DFT results

At the DFT (PBEsol) level, CsRbSb2F8 [C2] (remark: doubtful) shows a length of lattice vector c of 7.838 Å. According to DFT (r2SCAN), Y6BiO12 [R-3] (-4.5% biaxial strain in the (11-20) plane) has a length of lattice vector c of 8.921 Å, a density ρ of 6.155 g cm⁻³, an average nearest-neighbor distance of 2.160 Å, a shortest O nearest-neighbour distance of 2.040 Å, a distance from oxygen to the furthest atom in its first coordination sphere of 2.354 Å and an out-of-plane strain ε_⊥ for the (11-20) orientation of 4.385 %. At the DFT (r2SCAN) level, Mg3ZnO4 [R-3m] (ε_[1-100] = -0.8%, uniaxial) shows a length of lattice vector c of 29.22 Å, a density ρ of 4.503 g cm⁻³, an average nearest-neighbor distance of 2.089 Å, a shortest Zn nearest-neighbour distance of 2.121 Å, a distance from zinc to the furthest atom in its first coordination sphere of 2.139 Å and a strain averaged over the two transverse directions of 0.175 %. According to hybrid DFT (HSE06), SrLu2S2H4 [I4/mmm] (+1% uniaxial strain along [100]) has a length of lattice vector c of 18.79 Å, a density ρ of 6.340 g cm⁻³, an average nearest-neighbor distance of 2.447 Å, a shortest Sr nearest-neighbour distance of 2.402 Å, a distance from strontium to the furthest atom in its first coordination sphere of 2.416 Å and a strain averaged over the two transverse directions of -0.211 %. According to r²SCAN+D3(BJ), CdGa2SiO6 [P-3m1] (remark: doubtful) has a length of lattice vector c of 14.42 Å. At the r²SCAN+rVV10 level, Ge2MoSiO6 [R3] (remark: doubtful: two programs disagree under rVV10) shows a length of lattice vector c of 19.12 Å. At the DFT (r2SCAN) level, beta-PbO2 [P42/mnm] (ε_[100] = -1.5%, uniaxial) shows a length of lattice vector c of 3.414 Å, a density ρ of 9.419 g cm⁻³, an average nearest-neighbor distance of 2.160 Å, a shortest O nearest-neighbour distance of 2.160 Å, a distance from oxygen to the furthest atom in its first coordination sphere of 2.180 Å and a strain averaged over the two transverse directions of 0.588 %. Experimentally, unstrained PbO2 (plattnerite, P42/mnm) has a density of 9.375 g/cm³ (given as specific gravity). Experimentally, unstrained PbO2 (rutile, P42/mnm) has a = 4.958, c = 3.388 Å. According to DFT (r2SCAN), SrMoF6 [I4/m] (ε_[110] = -1%, uniaxial) has a length of lattice vector c of 8.744 Å, a density ρ of 3.014 g cm⁻³ and an average nearest-neighbor distance of 2.008 Å. According to DFT (r2SCAN), TiWVC3 [P3m1] (+1% biaxial strain parallel to (10-10)) has a length of lattice vector c of 7.501 Å, a density ρ of 8.880 g cm⁻³, an average nearest-neighbor distance of 2.131 Å, a shortest W nearest-neighbour distance of 2.162 Å, a distance from tungsten to the furthest atom in its first coordination sphere of 2.175 Å and an out-of-plane strain ε_⊥ for the (10-10) orientation of -0.569 %. According to DFT (PBEsol), SiSn [P3m1] (+1.2% biaxial strain parallel to (10-10)) has a length of lattice vector c of 10.66 Å, a density ρ of 4.487 g cm⁻³, an average nearest-neighbor distance of 2.563 Å, a shortest Si nearest-neighbour distance of 2.502 Å, a distance from silicon to the furthest atom in its first coordination sphere of 2.630 Å and an out-of-plane strain ε_⊥ for the (10-10) orientation of -1.035 %. According to DFT (r2SCAN), Cd2SnSiP4 [I-4] (+2.4% biaxial strain in the (110) plane) has a length of lattice vector c of 11.32 Å, a density ρ of 4.274 g cm⁻³, an average nearest-neighbor distance of 2.387 Å, a shortest Sn nearest-neighbour distance of 2.536 Å, a distance from tin to the furthest atom in its first coordination sphere of 2.557 Å and an out-of-plane strain ε_⊥ for the (110) orientation of -1.588 %. At the DFT (r2SCAN) level, Mo3WN4 [P-6m2] (ε_[11-20] = +1.6%, uniaxial) shows a length of lattice vector c of 2.845 Å, a density ρ of 10.73 g cm⁻³, an average nearest-neighbor distance of 2.161 Å, a shortest W nearest-neighbour distance of 2.161 Å, a distance from tungsten to the furthest atom in its first coordination sphere of 2.174 Å and a strain averaged over the two transverse directions of -0.357 %.